Simulation summary

distorted perovskite calcium hafnium sulfide(1 0 0), 13.9-Å-thick slab by r²SCAN+SOC (remark: doubtful: it includes the strain energy of another functional's geometry) → γ_surf 0.7 J m⁻²
Br2 Cl4 Rb2 Ru1 [No. 139] by GGA-PBEsol (remark: without LO-TO splitting) → highest-frequency Γ mode without LO–TO splitting 325 cm⁻¹
Au2Al [Fm-3m], (110) surface, 8.5 Å film by HSE (remark: doubtful: it includes the strain energy of another functional's geometry) → γ_surf 0.9 J m⁻²
Cs1 H1 Na1 P1(11-20) [No. 156], 20.3-Å-thick slab by HISS → ionization potential 3.4 eV
Al2 Ru3 Ta1(1 1 0) [No. 123], 8.7-Å-thick slab by r²SCAN+SOC → γ_surf 2.6 J m⁻²
Mg2 Sc1 Y3, (101) thin film, thickness ≈ 14 Å, indexed as {301} in the underlying tetragonal cell by BEEF-vdW → WF 3.4 eV
Bi1 Mg5(10-10) [No. 189], 14.4-Å-thick slab by GGA-PBEsol → computed E_gap 0.0 eV
Sc2Te3 [P21/m], (010) surface, 10.1 Å film by MS1 (remark: doubtful: it includes the strain energy of another functional's geometry) → γ_surf 0.6 J m⁻²
Pt7Sn3 [C2/m] by GGA-PBEsol → smallest interatomic separation 2.713 angstrom
Mg1 Pb1 Sn2 Te4 [No. 10] by GW (G0W0@r²SCAN) → computed energy separation between the highest filled and lowest empty states 0.130 eV
ordered AgAlS0.5Se1.5 [No. 5] by LDA → mean atomic volume 22 A^3/atom
Ba1 Ca1 La1 [No. 129], neutral Ca_La, 24-atom host supercell, chemical potentials taken from the elemental phases by HSE (remark: doubtful: it includes the strain energy of another functional's geometry) → defect formation energy 0.3 eV
ordered Mg0.2Cd0.2Hg0.6S(11-20) [No. 160], 8.3-Å-thick slab by HSE → γ_surf 0.3 J m⁻²
ThSe [Pm-3m], (110) surface, 5.1 Å film by HSE → computed E_gap 0.0 eV [experimental value: bulk ThSe (Fm-3m): band gap = 0 eV (a metal, no gap)]
ordered BaZnSi0.5Sn0.5(11-20) [No. 187], 6.7-Å-thick slab by r²SCAN → density of electronic states g(E) within roughly 0.2 eV on either side of the Fermi level 0.462 states/eV per atom
Fe1 In4 N4 Ti7 [No. 12], closely spaced impurity pair by r²SCAN → density of electronic states g(E) within roughly 0.4 eV on either side of the Fermi level 0.506 states/eV per atom, spin polarization ratio near the Fermi energy -4.86 %, total spin moment m_s of the cell 6.42 Bohr magnetons, highest spin magnetic moment among all atomic sites 2.975 Bohr magnetons